Calculated properties

PbSiGe2 (space group Pmm2) | DFT-PBEsol | mean atomic volume: 26.0 A^3/atom